- Ba2YNiO6 (Fm-3m): r2SCAN+U ρ_calc 6.25 g/cm^3, energy above the convex hull of competing phases 109 meV/atom, DOS at the Fermi level 0.46 per eV per atom
- iron pyroborate (P-1, no. 2): r2SCAN+U ρ_calc 3.88 g/cm^3, energy above the convex hull of competing phases 7 meV/atom
- glaserite tripotassium sodium disulfate: DFT (PBE) ρ_calc 2.55 g/cm^3, energy above the convex hull of competing phases -1 meV/atom, cohesive energy 4.33 eV atom⁻¹ [experiment: density = 2.702 g/cm³ (aphthitalite, X-ray)]
- Cs2HgCoCl6 (I4/mmm, no. 139): r2SCAN+rVV10 ρ_calc 4.52 g/cm^3, energy above the convex hull of competing phases 24 meV/atom, cohesive energy 3.07 eV atom⁻¹
- Sr2FeTaO6 (P21/c, no. 14): r2SCAN meta-GGA ρ_calc 6.74 g/cm^3, energy above the convex hull of competing phases -33 meV/atom, cohesive energy 6.27 eV atom⁻¹
- HoAgSe2 (P2/m, no. 10): r2SCAN meta-GGA ρ_calc 6.87 g/cm^3, energy above the convex hull of competing phases 19 meV/atom [experiment: HoAgSe2 (tetragonal, AgYbS2 type, I41md): density = 7.42 g/cm³ (X-ray)]
- PrThAsTe (R3m, no. 160): r2SCAN+rVV10 ρ_calc 8.03 g/cm^3, energy above the convex hull of competing phases 22 meV/atom, DOS at the Fermi level 0.37 per eV per atom
- UB (C2/m, no. 12): DFT (PBE) ρ_calc 15.41 g/cm^3, energy above the convex hull of competing phases 47 meV/atom, cohesive energy 6.66 eV atom⁻¹, DOS at the Fermi level 1.38 per eV per atom
- LaRhZn2 (Cmcm, no. 63): r2SCAN meta-GGA ρ_calc 7.88 g/cm^3, energy above the convex hull of competing phases -17 meV/atom, cohesive energy 3.68 eV atom⁻¹, DOS at the Fermi level 0.47 per eV per atom
- Hf2ZrS6 (P-31m, no. 162): DFT (PBE) ρ_calc 4.47 g/cm^3, energy above the convex hull of competing phases 0 meV/atom, cohesive energy 5.73 eV atom⁻¹
- Ni7Rh8Al (P-42m, no. 111): r2SCAN meta-GGA ρ_calc 10.47 g/cm^3, energy above the convex hull of competing phases 55 meV/atom, cohesive energy 5.07 eV atom⁻¹, DOS at the Fermi level 1.22 per eV per atom
- Ni3V2S6 (C2/m, no. 12): r2SCAN meta-GGA ρ_calc 4.71 g/cm^3, energy above the convex hull of competing phases 140 meV/atom, cohesive energy 4.42 eV atom⁻¹, DOS at the Fermi level 0.58 per eV per atom
- NaCuNb2S4 (P-6m2, no. 187): r2SCAN meta-GGA ρ_calc 4.84 g/cm^3, energy above the convex hull of competing phases 47 meV/atom, cohesive energy 4.89 eV atom⁻¹, DOS at the Fermi level 0.05 per eV per atom
- vanadium pentoxide (Cc, no. 9), without spin polarization: r2SCAN meta-GGA ρ_calc 2.26 g/cm^3, cohesive energy 5.80 eV atom⁻¹ [experiment: V2O5 (Pmmn): density = 3.36 g/cm³ (293 K), cohesive energy = 5.68 eV per atom (atomization enthalpy at 298 K, from measured heats, thermochemical cycle)]
- K3Fe2O4Cl (C222, no. 21): DFT (PBE) ρ_calc 2.36 g/cm^3, energy above the convex hull of competing phases 207 meV/atom, cohesive energy 4.05 eV atom⁻¹, DOS at the Fermi level 0.24 per eV per atom
- NbRu (P4/mmm): DFT (PBE) ρ_calc 10.08 g/cm^3, energy above the convex hull of competing phases 1 meV/atom, cohesive energy 7.06 eV atom⁻¹, DOS at the Fermi level 1.25 per eV per atom
- HoNiSb2 (P4/nmm, no. 129): r2SCAN meta-GGA ρ_calc 8.84 g/cm^3, energy above the convex hull of competing phases 71 meV/atom, DOS at the Fermi level 0.56 per eV per atom
- LiRhS2 (R-3m, no. 166): r2SCAN meta-GGA ρ_calc 4.54 g/cm^3, energy above the convex hull of competing phases 47 meV/atom, cohesive energy 4.16 eV atom⁻¹
- K2PdI6 (P4/mnc): r2SCAN+rVV10 ρ_calc 4.78 g/cm^3, energy above the convex hull of competing phases -1 meV/atom, cohesive energy 2.52 eV atom⁻¹
- CsAgF2 (I4/mcm, no. 140): r2SCAN+rVV10 ρ_calc 5.53 g/cm^3, energy above the convex hull of competing phases 50 meV/atom, cohesive energy 3.46 eV atom⁻¹
- RuO(PO4) (P4/n, no. 85): r2SCAN meta-GGA ρ_calc 4.75 g/cm^3, cohesive energy 5.05 eV atom⁻¹
- Ag4WO4 (F-43m, no. 216): r2SCAN meta-GGA ρ_calc 6.35 g/cm^3, energy above the convex hull of competing phases 98 meV/atom, cohesive energy 4.42 eV atom⁻¹
- LiAl(PO4)F (P-1): r2SCAN meta-GGA ρ_calc 3.11 g/cm^3, energy above the convex hull of competing phases -26 meV/atom, cohesive energy 5.57 eV atom⁻¹ [experiment: density = 3 g/cm³ (amblygonite, printed as specific gravity)]
- Na2FeBO4 (Pc, no. 7): r2SCAN+U ρ_calc 3.30 g/cm^3, energy above the convex hull of competing phases 69 meV/atom